Computed values

crystal; symmetry; case; functional; remark; nitrogen-14 hyperfine interaction tensor eigenvalue closest to zero [MHz]; intermediate-magnitude principal value of the ¹⁴N hyperfine tensor [MHz]; largest-magnitude principal value of the ¹⁴N hyperfine tensor [MHz]; core-polarization contribution to the ¹⁴N isotropic hyperfine coupling constant [MHz]
beta-Si3N4; P63/m; Mg on Si's site next to P on Si's site, charge 0, spin 1/2, about C1 symmetry, nucleus: N with 3 Si at 1.74 to 1.77 Å, 2.81 Å from the atom with the most spin; HSE06 hybrid DFT; -; 1.39; 1.40; 19.2; -5.76
Si₂N₂O (disilicon dinitride oxide); Cmc2₁; O_N-B_Si, charge +1, spin 1/2, about C1 symmetry, nucleus: N with 1 B at 1.55 Å and 2 Si at 1.82 to 1.84 Å, with the most spin; HSE06 hybrid DFT; -; -6.83; -7.12; 109; -38.7
h-boron nitride; -; point defect v_B, at the measured lattice, charge 0, spin 1/2, about C2v symmetry, nucleus: N with 2 B at 1.40 to 1.41 Å, with the most spin, mean of 2 alike; HSE06 hybrid DFT; may be spin-contaminated; 29.8; 33.8; 149; -39.1
w-aluminium nitride; -; v_N-Zr_Al, charge +1, spin 1/2, about Cs symmetry, nucleus: N with 4 Al at 1.90 to 1.96 Å and 1 Zr at 2.79 Å, 2.79 Å from the atom with the most spin; HSE06 hybrid DFT; -; 14.7; 15.0; 21.5; -1.71
wurtzite gallium mononitride; P6₃mc; Li_Ga-F_N, charge +1, spin 1/2, about Cs symmetry, nucleus: N with 3 Ga at 1.94 to 1.95 Å and 1 Li at 2.37 Å, with the most spin; HSE06 hybrid DFT; -; -8.29; -8.30; 99.1; -36.2